DFT results

revTPSS predicts that BiIn2Sb (P4mm) (+1.2% (110) biaxial strain) (remark: doubtful) has a density of states within about 0.2 eV of the Fermi level of 0.317 states/eV per atom.
r²SCAN+rVV10 gives B3N4Sb (P-6m2) (same cell size and shape as AlB3N4) (remark: doubtful) a density of states within about 0.2 eV of the Fermi level of 0.122 states/eV per atom.
DFT-PBEsol predicts that FeNiTe2 (P-3m1) (-2.4% (11-20) biaxial strain) has a density of states within about 0.2 eV of the Fermi level of 0.914 states/eV per atom, a mean Fermi velocity of 3.147 10⁵ m/s, an energy relative to the unstrained cell of 13.86 meV/atom and a mean in-plane stress, positive in tension of -5.526 GPa.
DFT-PBEsol predicts that As2MoRbRu (I-4m2) (+0.8% [110] uniaxial strain) has a density of states within about 0.2 eV of the Fermi level of 0.607 states/eV per atom.
DFT (LDA) predicts that AlMo (Cmmm) (+4.5% [100] uniaxial strain) has a density of states within about 0.2 eV of the Fermi level of 0.663 states/eV per atom.
vdW-DF-cx gives IrRh (P-3m1) a density of states within about 0.2 eV of the Fermi level of 1.433 states/eV per atom.
DFT-PBEsol gives AlCNi3 (Pm-3m) a density of states within about 0.2 eV of the Fermi level of 0.411 states/eV per atom.
DFT-PBE predicts that AgAu3Pd4 (C2/m) (+1.5% (100) biaxial strain) has a density of states within about 0.2 eV of the Fermi level of 0.606 states/eV per atom and a mean in-plane stress, positive in tension of 2.227 GPa.
DFT-PBE gives ZnIn (Pmma) (on the lattice of MgZn) a density of states within about 0.2 eV of the Fermi level of 0.370 states/eV per atom.
DFT-PBEsol predicts that PdPt (R-3m) (same cell size and shape as FePd) has a density of states within about 0.2 eV of the Fermi level of 1.528 states/eV per atom and a mean Fermi velocity of 4.139 10⁵ m/s.
DFT-PBEsol predicts that Al3Co (P4/mmm) (+2.4% (001) biaxial strain) has a density of states within about 0.2 eV of the Fermi level of 0.519 states/eV per atom, a mean Fermi velocity of 5.157 10⁵ m/s and a mean in-plane stress, positive in tension of 4.048 GPa.
r²SCAN+D3(BJ) gives AsTe (P63/mmc) (started as NiAs type) a density of states within about 0.2 eV of the Fermi level of 0.531 states/eV per atom and a mean Fermi velocity of 9.302 10⁵ m/s.